We ran r2SCAN+rVV10 on CaSn2Se3 in Immm and found that its atomic volume is 26.8 Å^3/atom. When Li<sub>2</sub>CrUSe<sub>4</sub> in No. 10 is calculated with r²SCAN, the average Bader volume of Li is 4.0 Å3, the average Bader volume of Cr is 12.3 Å3, the average Bader volume of U is 20.5 Å3 and the average Bader volume of Se is 32.9 Å3. We ran r²SCAN on manganese metal in No. 229 and found that its mean Mn spin moment together with the spin it induces in its surroundings is 3.87 Bohr magnetons. When NiMnO2F2 in P2/c is calculated with GW (G0W0@r2SCAN), the computed bandgap is 2.97 eV. We ran r²SCAN on ZnPt2Se3 in P-3m1 and found that its small-sphere absorption in water over the 400–700 nm range is 12 μm²/μm³ and its small-sphere absorption in water over the 700–1350 nm range is 5.2 μm²/μm³. We ran r²SCAN on LaCu<sub>9</sub>Sn<sub>4</sub> in No. 140 and found that its computed bandgap is 0.00 eV. When RbGaSiO<sub>4</sub> in No. 159 is calculated with r2SCAN shifted to the HSE06 gap, the ordinary refractive index at 589 nm is 1.60 and the index of refraction along c at a wavelength of 589 nm is 1.58. Measurements on RbGaSiO4 (phase not stated) find a refractive index of 1.576 (at 589 nm). When Ca<sub>3</sub>ZnGe<sub>2</sub> in No. 62 is calculated with r²SCAN, the NN Zn–Ge separation is 2.53 angstrom, the NN Ca–Ge separation is 3.02 angstrom and the NN Ca–Zn separation is 3.03 angstrom.